Computed values

O dangling bond (backed by one Si) with added H near the interface of amorphous SiO2 on monolayer MoS2, z = 3.4 Å into amorphous SiO2, with z = 0 at interface 2 | r2SCAN+rVV10 (remark: one site in one model; a lower structure may be missing; the same calculation in HSE06 missed its lab check) | energy released on binding a free H atom, with the defect in charge state 0 both before and after: 5.49 eV | H binding energy vs. the free atom, positive when bound, E_F at the 1L-MoS2 VBM: 5.49 eV | binding energy of H relative to the free atom (positive = bound), Fermi energy at the gap centre of monolayer MoS2: 5.20 eV | H binding energy vs. the free atom, positive when bound, E_F at the 1L-MoS2 CBM: 4.34 eV
ZrCp2Cl adsorbed on Al-terminated D023-ZrAl3(110) | rev-vdW-DF2 (remark: this method missed its lab check; some starts fell apart, so it may be short-lived) | ΔE_form (ref. Zr(s), CH4(g), HCl(g), H2(g)): 6.84 eV
α-cristobalite SiO2(101) with 4.9 F per nm², then modified (added HF: 0.6 per nm²), recoil ejection of SiF(OH) from the surface, kick along the outward normal to the group SiF(OH) as a whole, which has 2 Si-O bonds to the surface and whose Si lies 1.47 Å below the highest atom, 1.63 nm² cell at 0 K, one trajectory after a recoil of 17.18 eV, the departing fragment being the kicked atoms with any ligands that hung on them, less any that have broken away | r2SCAN molecular dynamics | greatest force pulling the departing fragment back: 9.54 eV/Å | rise of the departing fragment at the greatest force: 1.00 Å
a-InGaZnO (In:Ga:Zn = 2:1:2), O atom (bonded to 2 In and 1 Ga; 2.77 Å from the defect) at interstitial H (charge +1; as a hydroxyl; nearest metals In at 2.6 Å, Zn at 2.7 Å, In at 2.7 Å, Ga at 2.7 Å and In at 3.0 Å) | LAK on r2SCAN geometries (remark: such values missed their lab check; a learned potential made the glass) | ¹⁷O quadrupole coupling constant (C_Q): 4.58 MHz
ZnEt2 adsorbed on bare Ge(111), with adatoms and rest atoms (2×2), molecular adsorption, coverage 0.60 nm⁻² | RPBE-D3//r2SCAN+rVV10 (remark: the same calculation in r2SCAN+rVV10 missed its lab check; at best metastable, as a reacted form is lower in r2SCAN+rVV10) | binding energy to the surface (negative if bound): -0.58 eV
reaction Ru(dmpd)2* → Ru(CH3C(CH2)CHC(CH2)CH2)(dmpd)* + H* on Ru(10-15) precovered with 5.9 O per nm², 1.69 nm² cell, dmpd: 2,4-dimethylpentadienyl | RPBE//rev-vdW-DF2 (remark: the layer rearranges into a higher form than its reference, and a lower one may exist; the search may have missed a lower arrangement of the layer; it binds differently on the clean surface) | ΔE_a,app (covered − clean), with gas-phase reference states: 2.21 eV
reaction SiHCl3* → SiHCl2* + Cl* on Si-terminated IrSi(011) (axes b < a < c) precovered with 7.6 Cl per nm², lateral cell area: 1.57 nm² | harmonic transition-state theory on rev-vdW-DF2 (remark: this method missed its lab check on clean surfaces' barriers; the layer rearranges into a higher form than its reference, and a lower one may exist; may be too fast, as any rise to the separated fragments isn't counted) | log10 of the rate constant of the forward reaction in s⁻¹ at 200 °C: -6.1 | log10 of the rate constant of the forward reaction in s⁻¹ at 300 °C: -3.0 | log10 of the rate constant of the forward reaction in s⁻¹ at 400 °C: -0.9 | decadic logarithm of the reactive sticking coefficient at 300 °C in the absence of blocking by the layer: -16.6
a-InGaZnO (In:Ga:Zn = 10:1:1), In atom (bonded to 6 O at 2.09 to 2.35 Å), quenched, defect-free, sample ID 7 | HSE06 on r2SCAN geometries (remark: such values missed their lab check, which had only other elements; a learned potential made the glass) | ¹¹⁵In NQCC (C_Q): 245 MHz
sapphire (Al2O3), pair made of yttrium at the aluminum position and calcium at the aluminum position (Y_Al–Ca_Al), charge 0, spin 1/2, about C1 symmetry, nucleus: Ca with 6 O at 2.04 to 2.47 Å, part of the defect, 2.47 Å from the atom with the most spin | PBEsol on HSE06 geometries | quadrupole coupling constant e²qQ/h of ⁴³Ca: -5.69 MHz | N↑ − N↓ in the atom's Voronoi cell: 0.000 electrons
a-InZnO (In:Zn = 1:1), O atom (bonded to 1 In and 3 Zn; 3.77 Å from the defect) at an O vacancy with one H 2.3 Å away (charge -1; as H on metal; the missing O was bonded to 1 In and 3 Zn; the metals nearest to the vacant site are In at 1.9 Å, Zn at 2.0 Å, Zn at 2.2 Å, Zn at 2.2 Å and In at 3.0 Å) | DFT (r2SCAN) (remark: such values missed their lab check; a learned potential made the glass; it may ionize in a larger cell; metals trap two of the electrons, and in HSE06 such forms are almost never as stable as charge +1) | ¹⁷O quadrupole coupling constant (C_Q): 2.05 MHz | asymmetry parameter η of the electric field gradient tensor: 0.45
monoclinic HfO2 (P21/c), Ca on Hf's site next to interstitial F, net spin 1 μB at charge -2 and 0 μB at charge -3, in a metastable form at charge -3 | hybrid DFT (HSE06) (remark: one charge is never the lowest (negative U); the host also self-traps holes; from an extrapolated curve; such barriers missed their lab check, and real ones can be far lower) | classical barrier for hole capture at charge state -3 (configuration-coordinate diagram): 0.15 eV
N2 on Rh(111) with 1.9 preadsorbed MeCp ligands per nm², lateral cell area: 1.57 nm² | r2SCAN+rVV10//rev-vdW-DF2 (remark: the same calculation in rev-vdW-DF2 missed its lab check on clean surfaces; the slab's lower magnetic state isn't used) | ΔE_ads (negative for stable adsorption): -0.75 eV
a-InZnO (In:Zn = 1:3), O atom (bonded to 2 In and 1 Zn; 3.57 Å from the defect) at an O vacancy (charge 0; the missing O was bonded to 3 In and 1 Zn; nearest metals In at 1.8 Å, In at 2.0 Å, Zn at 2.5 Å, In at 2.7 Å and In at 3.5 Å) | LAK on r2SCAN geometries (remark: such values missed their lab check; a learned potential made the glass; it may ionize in a larger cell) | ¹⁷O quadrupole coupling constant (C_Q): 4.52 MHz
the gas-phase abstraction WO2Cl2 + SiCl3 → WO2Cl + SiCl4 | ωB97M-V//ωB97X-D3(BJ) (remark: this method missed its lab check on activation energies; strong spin-orbit coupling is left out) | enthalpic barrier at 298 K from infinitely separated reactants along the doublet reaction path: 10.5 kJ/mol
palladium at the coincidence-lattice interface of ruthenium (0001) with the titanium-terminated (111) face of TiN, substitutional on Ru (1.2 Å from the interface plane, one solute per 1.01 nm²), 16:13 commensurate cells, misorientation 13.9°, TiN strains 0.3% and 0.3% | DFT (r2SCAN) (remark: not checked against measurements; an idealized interface, with no sites tried inside the TiN) | E_seg relative to a substitutional site in bulk Ru (negative if bound): -0.55 eV
a free-standing (0001) film of 4 cation layers cut from hexagonal (P-3m1) La2O3, indexed on a 3.9 × 3.9 × 6.1 Å cell, 2×2 cell, with 1 NH3 taken up on each face per 53 Å² cell | HSE06 on r2SCAN+rVV10 geometries (remark: not checked against measurements; sensitive to the arrangement of H; the k-mesh can miss a band edge) | ionisation energy I (mean of top and bottom faces): 5.26 eV | E_vac − E_CBM averaged over both faces: 0.75 eV | theoretical E_gap (counting any surface states): 4.5 eV